First-principles data

Compound	Space group	System	Method	Remark	Result
IrPtNi2Al4	C2/m	-	DFT (PBEsol)	-	volume 13 Å^3/atom
Bi2Sb2SeTe5	P2/m	-	HSE06+D3	-	computed band gap E_g 0.5 eV
Ga5AlAs4Sb2	Pmm2	neutral V_As (site 2 of 4), cell size N_atoms = 24	DD-r2SCANH	doubtful	net magnetic moment of the simulation cell (spin only) 0.000 μ_B; highest spin magnetic moment among all atomic sites 0.000 μ_B
Al5P2Sb3	Imm2	neutral V_Sb (site 1 of 2), cell size N_atoms = 30	hybrid DFT (HSE06)	-	computed widest band gap in the vicinity of the Fermi level 0.380 eV; computed E_LUMO − E_HOMO 0.380 eV; net magnetic moment of the simulation cell (spin only) 1 μ_B; highest spin magnetic moment among all atomic sites 0.212 μ_B
Ba2AuTe2F2	P-4m2	-	optB88-vdW	-	average DOS within approximately ±0.4 eV of the Fermi level 0.431 states/eV per atom
GaAl3PSb3	R3m	neutral V_Ga, cell size N_atoms = 32	optB88-vdW	-	average DOS within approximately ±0.4 eV of the Fermi level 0.284 states/eV per atom
MgHf4InN2	P-6m2	(11-20) slab, film thickness 4.8 Å	DFT (r2SCAN)	-	computed band gap E_g 0.0 eV
Ni2PtF8	C2/m	(110) slab, film thickness 10.8 Å	r2SCAN+rVV10	not the ground state	ionization potential 6.9 eV